First-principles data

With DFT (r2SCAN), we obtain for BaLa5In6 in P2/m a formation energy of -0.60 eV per atom.